Task: estimate the DFT-HSE06 result for a Sb atom occupying a Zn lattice site in GaInZnO4 (R3m).
Answer: distance from the Sb atom to its nearest neighbour, O (charge +3) 1.90 Å, displacement of the Sb atom from the lattice site (charge +3) 0.11 Å, distance from the Sb atom to its nearest neighbour, O (charge +1) 2.10 Å and displacement of the Sb atom from the lattice site (charge +1) 0.07 Å